{"compound": "Ag1 S3 Ta1", "space_group": "Cmcm", "method": "LDA (VWN)", "density of states within about 0.4 eV of the Fermi level [states/eV per atom]": 0.070}
{"compound": "HgBa2CuO4", "space_group": "P4/mmm", "system": "Ag substituting for Hg, 1 in 4", "method": "DFT (r2SCAN)", "density of states within about 0.4 eV of the Fermi level [states/eV per atom]": 0.110}
{"compound": "titanium disilicide", "system": "(001) film, ≈8 Å thick, Ti → V substitution at the outermost Ti sites", "method": "DFT-PBE", "work function [eV]": 4.14}
{"compound": "zirconium silicate", "space_group": "C2", "method": "DFT-PBEsol", "mean distance from Zr to its 4 nearest neighbours [Å]": 2.010}
{"compound": "S1 Se3 W2", "space_group": "P3m1", "system": "neutral vacant selenium site (site 2 of 3), 24 atoms per supercell, pure elements as reference", "method": "DFT-PBE", "remark": "doubtful: it includes the strain energy of another functional's geometry", "formation energy [eV]": 2.62}
{"compound": "Al4 Pd1 Zn1", "space_group": "R3̄m", "method": "PET-MAD-S 1.6 (machine-learned potential)", "lowest optical phonon at the zone centre (negative if imaginary) [cm⁻¹]": 94.59}
{"compound": "Ta3 W2", "space_group": "Fmmm", "system": "neutral oxygen interstitial defect, 35-atom supercell", "method": "DFT (r2SCAN)", "density of states within about 0.4 eV of the Fermi level [states/eV per atom]": 0.696}
{"compound": "chalcopyrite Ga₂PAs", "method": "DFT-PBEsol", "remark": "doubtful", "mean electronic relative permittivity": 12.07, "long-wavelength refractive index (mean over directions)": 3.474}
{"compound": "C3 Ge1 Si3 Sn1", "space_group": "P3m1", "method": "DFT (r2SCAN)", "formation energy [eV per atom]": 0.35}
{"compound": "Li2TaNbO6", "space_group": "R-3", "system": "Sn substituting for Ta, 1 in 4", "method": "DFT-PBE", "lattice constant a [Å]": 5.216, "lattice constant c [Å]": 13.96, "mean distance from the doped site to its 6 nearest neighbours [Å]": 2.073, "change in volume per atom [%]": 1.009}
{"compound": "S2 Se2 Sn1 Zr1", "space_group": "Pm", "method": "rev-vdW-DF2", "volume [Å³ per atom]": 24.6}
{"compound": "HfO2", "system": "(100) film, about 8 Å thick, with Se for the outermost O", "method": "DFT-PBEsol", "mean distance to the nearest neighbour [Å]": 2.138, "height between the outermost atoms [Å]": 8.579, "distance from a replaced site to the nearest atom of the rest of the film [Å]": 2.521}
{"compound": "C7 Mo6 W1", "space_group": "P6̄m2", "method": "DFT (r2SCAN)", "formation energy [eV per atom]": -0.21}
{"compound": "Ba2 Mn1 O3", "space_group": "C2/c", "method": "PW91+U", "remark": "not the ground state", "largest spin moment on one atom [μB]": 4.456}
{"compound": "C1 Hf2 Si1", "space_group": "Imm2", "method": "DFT (r2SCAN)", "volume [Å³ per atom]": 14.5}
{"compound": "Se1 Te1 W1", "space_group": "P6₃mc", "system": "sheet, N = 3 layers", "method": "r²SCAN+rVV10", "remark": "doubtful", "ionization energy [eV]": 3.48}
{"compound": "C2 Ge1 Pb3", "space_group": "P3m1", "system": "(112̄0) face, film 8.0 angstroms in thickness", "method": "DFT (r2SCAN)", "electron affinity [eV]": 4.22}
{"compound": "tantalum pentoxide", "space_group": "Pmmn", "system": "molybdenum-for-tantalum substitution, 12.5% Mo-doped", "method": "HSEsol", "theoretical gap between filled and empty levels [eV]": 1.598}
{"compound": "C3 Hf1 Ta2", "space_group": "I4/mmm", "method": "rev-vdW-DF2", "density of states within about 0.2 eV of the Fermi level [states/eV per atom]": 0.284}
{"compound": "Ba2 Ca4 Li1 N2 Na1", "space_group": "Amm2", "method": "DFT-PBE", "theoretical band gap [eV]": 0.00}
{"compound": "Al2 As1 Sb1", "space_group": "Pmn2₁", "method": "DFT-PBEsol", "electron effective mass [electron masses]": 0.35}
{"compound": "Ag1 P1 S3", "space_group": "C2/m", "system": "(010) face, film 13.5 angstroms in thickness", "method": "DFT-PBEsol", "theoretical smallest direct gap [eV]": 1.562}
{"compound": "beta-cesium chloride", "method": "DFT-PBE", "theoretical band gap [eV]": 5.02, "experimental value": "CsCl (Pm-3m): band gap 8.3 eV"}
{"compound": "Mg2 O5 Zn3", "space_group": "R3m", "method": "HSE06@PBE", "theoretical widest gap near the Fermi level [eV]": 3.064, "theoretical gap between filled and empty levels [eV]": 3.064, "experimental value": "Zn0.6Mg0.4O (alloy, wurtzite, P63mc): optical gap 4.35 eV (film, 298 K, direct-gap plot, excitonic edge, barrier layer, optical transmittance)"}